Simulation summary

Task: estimate the r²SCAN result for TaTi2W3 (P4/mmm).
Answer: mass density 14.15 g/cm³, avg. NN distance r<sub>NN</sub> 2.756 Å, lattice constant a 3.192 Å, c-axis lattice parameter 9.539 Å and Ti-site bond length averaged over the 8 nearest neighbours 2.754 Å

Q: What does r2SCAN+D3(BJ) give for monoclinic Ga<sub>2</sub>Al<sub>2</sub>Te<sub>5</sub>S (Cm)?
A: The mass density is 5.082 g/cm³, the avg. NN distance r<sub>NN</sub> is 2.530 Å, the lattice constant a is 21.28 Å, the b is 4.020 Å, the c-axis lattice parameter is 6.599 Å and the β angle of the conventional unit cell is 91.68 deg.

Task: estimate the r2SCAN+rVV10 result for SrPbMg2O2S2 (P3m1, no. 156).
Answer: mass density 4.554 g/cm³, avg. NN distance r<sub>NN</sub> 2.175 Å, lattice constant a 3.920 Å, c-axis lattice parameter 12.04 Å and mean radius of the first coordination shell around the magnesium site 1.906 Å

Task: estimate the r²SCAN result for cubic La<sub>6</sub>Sn<sub>2</sub>ON (Fm-3m).
Answer: mass density 6.954 g/cm³, avg. NN distance r<sub>NN</sub> 2.741 Å, lattice constant a 10.17 Å, average bond length from O to its 6 closest atoms 2.562 Å and average bond length from N to its 6 closest atoms 2.522 Å

Q: What does HSE give for SnZrSi2O7 (C2)?
A: The mass density is 4.455 g/cm³, the avg. NN distance r<sub>NN</sub> is 1.724 Å, the lattice constant a is 7.017 Å, the b is 8.762 Å, the c-axis lattice parameter is 4.664 Å and the β angle of the conventional unit cell is 100.6 deg.

Task: estimate the r²SCAN result for tetragonal LiAg<sub>4</sub>H<sub>5</sub> (I4/m).
Answer: mass density 6.781 g/cm³, avg. NN distance r<sub>NN</sub> 1.902 Å, lattice constant a 7.791 Å, c-axis lattice parameter 3.578 Å and mean radius of the first coordination shell around the hydrogen site 2.031 Å

Q: What does r²SCAN give for monoclinic KPS (P2<sub>1</sub>/m)?
A: The mass density is 2.075 g/cm³, the avg. NN distance r<sub>NN</sub> is 2.405 Å, the lattice constant a is 6.323 Å, the b is 3.703 Å, the c-axis lattice parameter is 7.143 Å and the β angle of the conventional unit cell is 102.2 deg.

Task: estimate the HSE result for tetragonal AuCd<sub>2</sub>AlSe<sub>4</sub> (I-42m).
Answer: mass density 5.974 g/cm³, avg. NN distance r<sub>NN</sub> 2.497 Å, lattice constant a 6.020 Å, c-axis lattice parameter 11.73 Å and Au-site bond length averaged over the 4 nearest neighbours 2.646 Å

Q: What does GGA-PBEsol give for Ba2InSn3 (Cm)?
A: The mass density is 6.442 g/cm³, the avg. NN distance r<sub>NN</sub> is 3.190 Å, the lattice constant a is 12.51 Å, the b is 4.930 Å, the c-axis lattice parameter is 7.953 Å and the β angle of the conventional unit cell is 128.4 deg.

Task: estimate the GGA-PBEsol result for orthorhombic TaAg<sub>2</sub> (Cmcm).
Answer: mass density 13.06 g/cm³, avg. NN distance r<sub>NN</sub> 2.814 Å, lattice constant a 8.494 Å, b 5.050 Å, c-axis lattice parameter 4.703 Å and average bond length from Ag to its 10 closest atoms 2.869 Å

Q: What does r²SCAN give for tetragonal NiCu<sub>2</sub>Sn (P4/mmm)?
A: The mass density is 9.380 g/cm³, the avg. NN distance r<sub>NN</sub> is 2.624 Å, the lattice constant a is 3.711 Å, the c-axis lattice parameter is 3.914 Å and the Sn-site bond length averaged over the 12 nearest neighbours is 2.673 Å.

Q: What does r²SCAN give for cubic Ag<sub>2</sub>In (Fd-3m)?
A: The mass density is 9.123 g/cm³, the avg. NN distance r<sub>NN</sub> is 2.930 Å, the lattice constant a is 7.837 Å and the Ag-site bond length averaged over the 6 nearest neighbours is 2.771 Å.

Q: What does r²SCAN give for MgSnSe3 (R-3)?
A: The mass density is 5.120 g/cm³, the avg. NN distance r<sub>NN</sub> is 2.669 Å, the lattice constant a is 6.813 Å, the c-axis lattice parameter is 18.39 Å and the Sn-site bond length averaged over the 6 nearest neighbours is 2.714 Å.

Q: What does r²SCAN give for HgCd3SeTe3 (P3m1)?
A: The mass density is 6.160 g/cm³, the avg. NN distance r<sub>NN</sub> is 2.770 Å, the lattice constant a is 4.566 Å, the c-axis lattice parameter is 14.93 Å and the Cd-site bond length averaged over the 4 nearest neighbours is 2.789 Å.

Task: estimate the GGA-PBEsol result for rubidium potassium copper selenide (RbK2CuSe2) (No. 139).
Answer: mass density 2.853 g/cm³, avg. NN distance r<sub>NN</sub> 2.794 Å, lattice constant a 5.323 Å, c-axis lattice parameter 15.82 Å and K-site bond length averaged over the 4 nearest neighbours 3.182 Å

Task: estimate the r²SCAN result for YRhAu2 (I4/mmm).
Answer: mass density 13.39 g/cm³, avg. NN distance r<sub>NN</sub> 2.834 Å, lattice constant a 4.008 Å, c-axis lattice parameter 9.043 Å and Rh-site bond length averaged over the 12 nearest neighbours 2.959 Å

Q: What does r2SCAN+D3(BJ) give for hexagonal ZrS<sub>2</sub> (P6<sub>3</sub>mc)?
A: The mass density is 3.743 g/cm³, the avg. NN distance r<sub>NN</sub> is 2.563 Å, the lattice constant a is 3.673 Å, the c-axis lattice parameter is 11.80 Å and the average bond length from Zr to its 6 closest atoms is 2.563 Å.
In experiments on ZrS2 (hexagonal, P-3m1), the density is 3.82 g/cm³ (298 K).

Q: What does GGA-PBEsol give for tetragonal Co<sub>2</sub>GeS<sub>4</sub> (I-42m)?
A: The mass density is 4.224 g/cm³, the avg. NN distance r<sub>NN</sub> is 2.159 Å, the lattice constant a is 4.986 Å, the c-axis lattice parameter is 10.08 Å and the Co-site bond length averaged over the 4 nearest neighbours is 2.139 Å.

Task: estimate the r²SCAN result for zinc-blende SiGe (F-43m) (+1% equibiaxial strain in (110)).
Answer: mass density 3.865 g/cm³, avg. NN distance r<sub>NN</sub> 2.407 Å, distance from germanium to the closest atom in its first coordination shell 2.407 Å, longest Ge bond length in the first coordination shell 2.419 Å and relative change in the (110) interplanar spacing -0.403 %

Q: What does r²SCAN give for monoclinic BiAlS<sub>3</sub> (P2<sub>1</sub>/m)?
A: The mass density is 4.645 g/cm³, the avg. NN distance r<sub>NN</sub> is 2.473 Å, the lattice constant a is 6.033 Å, the b is 3.658 Å, the c-axis lattice parameter is 11.00 Å and the β angle of the conventional unit cell is 102.0 deg.

Task: estimate the r²SCAN result for orthorhombic TiVW<sub>2</sub> (Cmmm).
Answer: mass density 12.66 g/cm³, avg. NN distance r<sub>NN</sub> 2.636 Å, lattice constant a 3.125 Å, b 4.517 Å, c-axis lattice parameter 8.666 Å and Ti-site bond length averaged over the 14 nearest neighbours 2.926 Å

Task: estimate the r²SCAN result for tetragonal WCuNi<sub>2</sub> (I-4m2).
Answer: mass density 12.68 g/cm³, avg. NN distance r<sub>NN</sub> 2.546 Å, lattice constant a 3.600 Å, c-axis lattice parameter 7.367 Å and Cu-site bond length averaged over the 12 nearest neighbours 2.566 Å

Task: estimate the r²SCAN result for RuGe (Pm-3m).
Answer: mass density 10.59 g/cm³, avg. NN distance r<sub>NN</sub> 2.606 Å, lattice constant a 3.009 Å and Ge-site bond length averaged over the 8 nearest neighbours 2.606 Å

Task: estimate the r²SCAN result for rhombohedral BeMg<sub>3</sub>S<sub>3</sub>Se (R3m).
Answer: mass density 2.491 g/cm³, avg. NN distance r<sub>NN</sub> 2.337 Å, lattice constant a 3.907 Å, c-axis lattice parameter 38.89 Å and Be-site bond length averaged over the 4 nearest neighbours 2.274 Å

Q: What does r²SCAN give for tetragonal ReAg<sub>8</sub> (I4/mmm)?
A: The mass density is 11.26 g/cm³, the avg. NN distance r<sub>NN</sub> is 2.876 Å, the lattice constant a is 8.750 Å, the c-axis lattice parameter is 4.041 Å and the Ag-site bond length averaged over the 12 nearest neighbours is 2.899 Å.

Q: What does r²SCAN give for rhombohedral Zr<sub>2</sub>AlC (R-3m)?
A: The mass density is 5.315 g/cm³, the avg. NN distance r<sub>NN</sub> is 2.483 Å, the lattice constant a is 3.316 Å, the c-axis lattice parameter is 21.79 Å and the Zr-site bond length averaged over the 3 nearest neighbours is 2.298 Å.
In the lab, Zr2AlC (P63/mmc) shows a density of 5.3 g/cm³ (theoretical density from lattice parameters).

Q: What does r²SCAN give for tetragonal SrHg<sub>3</sub>Ga (I4mm)?
A: The mass density is 9.922 g/cm³, the avg. NN distance r<sub>NN</sub> is 2.832 Å, the lattice constant a is 4.719 Å, the c-axis lattice parameter is 11.41 Å and the mean radius of the first coordination shell around the mercury site is 2.849 Å.

Task: estimate the r²SCAN result for cubic ZnN (F-43m).
Answer: mass density 5.697 g/cm³, avg. NN distance r<sub>NN</sub> 1.959 Å, lattice constant a 4.523 Å and Zn-site bond length averaged over the 4 nearest neighbours 1.959 Å

Q: What does r²SCAN give for YSn2N3 (I4/mmm)?
A: The mass density is 7.071 g/cm³, the avg. NN distance r<sub>NN</sub> is 2.415 Å, the lattice constant a is 3.415 Å, the c-axis lattice parameter is 14.84 Å and the Sn-site bond length averaged over the 6 nearest neighbours is 2.434 Å.

Q: What does HSE give for Ag2Hg4B2Se3S5 (P1)?
A: The mass density is 6.766 g/cm³, the avg. NN distance r<sub>NN</sub> is 2.192 Å, the lattice constant a is 6.521 Å, the b is 6.743 Å, the c-axis lattice parameter is 8.021 Å and the ⟨d<sub>NN</sub>⟩ for S is 1.923 Å.

Task: estimate the r²SCAN result for monoclinic Zn<sub>3</sub>N<sub>2</sub> (C2/m).
Answer: mass density 6.794 g/cm³, avg. NN distance r<sub>NN</sub> 2.032 Å, lattice constant a 13.45 Å, b 3.176 Å, c-axis lattice parameter 7.896 Å and β angle of the conventional unit cell 102.9 deg
As measured, Zn3N2 (cubic D5_3 type, Ia-3) has a density of 6.22 g/cm³.

Q: What does r²SCAN give for hexagonal Ca<sub>2</sub>PdAgP<sub>2</sub> (P-6m2)?
A: The mass density is 4.837 g/cm³, the avg. NN distance r<sub>NN</sub> is 2.645 Å, the lattice constant a is 4.176 Å, the c-axis lattice parameter is 8.101 Å and the Ag-site bond length averaged over the 3 nearest neighbours is 2.411 Å.